Simulation summary

r2SCAN gives La on Hf's site next to Si on Hf's site in monoclinic HfO2 in P21/c a binding energy (positive if they attract) (La_Hf(0) + Si_Hf(0) → La_Hf–Si_Hf(0)) of 1.35 eV and a binding energy (positive if they attract) (La_Hf(-1) + Si_Hf(0) → La_Hf–Si_Hf(-1)) of 0.84 eV.

HSE06 gives S on O's site next to a vacancy of Zn in wurtzite ZnO in P63mc (remark: S_O–v_Zn(+4) can rearrange into a lower defect; S_O–v_Zn(+4) may not be converged; S_O–v_Zn can rearrange into a lower defect; the host may rearrange around S_O(+2)) a binding energy (positive if they attract) (Fermi level at the valence band's top) of 5.70 eV.

PBE0 gives Si on Al's site next to a vacancy of Al in theta-Al2O3 in C2/m (remark: the host may rearrange around Si_Al–v_Al(-1)) a binding energy (positive if they attract) (Si_Al(+1) + v_Al(-2) → Si_Al–v_Al(-1)) of 1.03 eV.

HSE06 predicts that a defect pair of a Ga antisite on the Sb site and substitutional Zn on the Ga site in cubic gallium(III) antimonide (remark: Ga_Sb(-1) may not be converged) has a binding energy (positive if they attract) (Ga_Sb(-1) + Zn_Ga(-1) → Ga_Sb–Zn_Ga(-2)) of -0.28 eV.

HSE06 gives a defect pair of substitutional Al on the Ga site and substitutional Hf on the In site in indium gallium zinc oxide (InGaZnO₄) in P2/m (ordered arrangement of the alloy atoms) a binding energy (positive if they attract) (Al_Ga(0) + Hf_In(+1) → Al_Ga–Hf_In(+1)) of 0.06 eV.

r2SCAN gives a defect pair of substitutional Al on the Ti site and substitutional Y on the Ti site in anatase titania in I4₁/amd (remark: the host may rearrange around Y_Ti(+1)) a binding energy (positive if they attract) (Al_Ti(-1) + Y_Ti(+1) → Al_Ti–Y_Ti(0)) of 0.52 eV.

PBE0 gives a defect pair of substitutional C on the O site and substitutional Mg on the Si site in α-quartz silicon dioxide in P3₂21 (remark: C_O–Mg_Si(+2) has rearranged away from the named sites; C_O–Mg_Si(+2) may not be converged; the host may rearrange around Mg_Si(0)) a binding energy (positive if they attract) (C_O(+2) + Mg_Si(0) → C_O–Mg_Si(+2)) of 8.68 eV.

HSE06 gives a defect pair of substitutional Ta on the Zr site and an O interstitial in monoclinic zirconium oxide in P2₁/c (remark: Ta_Zr–O_i(-2) is lower with its parts further apart) a binding energy (positive if they attract) (Fermi level at the conduction band's bottom) of 0.07 eV.

HSE06 gives a defect pair of substitutional Si on the Hf site and substitutional Ta on the Hf site in hafnium zirconate (HfZrO₄) in Pc (ordered arrangement of the alloy atoms) (remark: some electrons of Si_Hf–Ta_Hf(-4) may be the host's own; Si_Hf–Ta_Hf(-4) may not be converged; some electrons of Si_Hf(-2) may be the host's own) a binding energy (positive if they attract) (Si_Hf(-2) + Ta_Hf(-2) → Si_Hf–Ta_Hf(-4)) of -0.16 eV.

HSE06 gives a defect pair of substitutional Zr on the La site and a H interstitial in hexagonal lanthanum(III) oxide a binding energy (positive if they attract) (Fermi level at the host's own trapped hole's level) of 0.43 eV, a binding energy (positive if they attract) (Fermi level at mid-gap) of 0.43 eV and a binding energy (positive if they attract) (Fermi level at the conduction band's bottom) of 0.20 eV.

HSE06 predicts that a defect pair of substitutional Mn on the Ga site and a N interstitial in wurtzite gallium(III) nitride has a binding energy (positive if they attract) (Fermi level at the valence band's top) of -0.23 eV, a binding energy (positive if they attract) (Fermi level at mid-gap) of 1.66 eV, a binding energy (positive if they attract) (Fermi level at the conduction band's bottom) of 0.67 eV and a binding energy (positive if they attract) (between neutral defects) of 2.05 eV.

r2SCAN predicts that a defect pair of substitutional Be on the B site and a B-site vacancy in cubic boron nitride (remark: Be_B–v_B can rearrange into a lower defect) has a binding energy (positive if they attract) (Be_B(-1) + v_B(+1) → Be_B–v_B(0)) of 0.65 eV, a binding energy (positive if they attract) (Be_B(-1) + v_B(0) → Be_B–v_B(-1)) of -0.10 eV and a binding energy (positive if they attract) (Be_B(-1) + v_B(-1) → Be_B–v_B(-2)) of -0.60 eV.